Formula  Space group  Theory  Remark  Energy of formation [eV per atom]
monoclinic SnZrS₃Se  Cm  rVV10  -  -0.96
Ta2NbWC3  R3m  PET-MAD-S 1.6 (machine-learned potential)  -  -0.54
monoclinic Al₂B₄SbAs₅  Cm  PET-OMAD-S (machine-learned potential)  -  0.09
ZrTi6N7  I4/mmm  optB88-vdW  doubtful: it includes the strain energy of another functional's geometry  -1.97